With r²SCAN, we obtain for rhombohedral Ba1 Hf1 Se3 [R-3c, No. 167] a computed bandgap of 1.1 eV.

Calculations on Au2AgCoIn2 [C2] with LDA (remark: not the ground state) yield a computed bandgap of 0.0 eV.

With HSE06, we obtain for rhombohedral Mg1 Sn1 Te2 [R-3m, No. 166] (remark: doubtful) a computed bandgap of 0.3 eV.

Calculations on monoclinic Al1 B2 In1 N4 [Pm, No. 6] (in the GaAlB2N4 lattice) with HSE06 yield a computed bandgap of 4.1 eV.

With DD-RSH-CAM, we obtain for Ta2O5 [Cmmm] (+2.4% biaxial strain in the (010) plane, other dimensions held) a computed bandgap of 4.3 eV. Experimentally, unstrained Ta2O5 (phase not stated) has a band gap of 4.0 eV (approximate).

Calculations on Ba2SrIn2As4 [C2/m] with r²SCAN yield a computed bandgap of 0.5 eV.

Calculations on tetragonal Ag1 Cu1 Sc1 Y1 [P4mm, No. 99] with r²SCAN yield a computed bandgap of 0.0 eV.

With r²SCAN, we obtain for tetragonal As2 Cs1 Mg2 Rb1 [P4mm, No. 99] a computed bandgap of 1.6 eV.

With GW (G0W0@r²SCAN), we obtain for tetragonal Al2 As1 In1 P2 [I-4m2, No. 119] (-3% isotropic strain within the (110) plane) a computed bandgap of 1.9 eV.

Calculations on rhombohedral Cu1 Se1 Te1 Y1 [R-3m, No. 166] (in the LaCuSeTe lattice) with HSE06 yield a computed bandgap of 1.5 eV.

With r²SCAN+SOC, we obtain for Y2ZnGa [Amm2] a computed bandgap of 0.0 eV.

With HSE06, we obtain for trigonal Al1 As2 In5 P4 [P3m1, No. 156] a computed bandgap of 1.3 eV.

Calculations on trigonal Au2 Ge2 La1 Zr1 [P-3m1, No. 164] with optPBE-vdW yield a computed bandgap of 0.0 eV.

With HISS, we obtain for monoclinic Co1 Si2 Zr2 [C2/m, No. 12] a computed bandgap of 0.0 eV.

With vdW-DF-cx, we obtain for orthorhombic As1 Cd1 Sb1 Sn1 [I2_12_12_1, No. 24] a computed bandgap of 0.0 eV.

Calculations on 2H-SiC [P6_3mc, No. 186] (-4.5% strain along [0001], no Poisson relaxation) with HSE06 yield a computed bandgap of 3.2 eV. Experiment gives unstrained SiC (2H, P63mc) a band gap of 3.2 eV.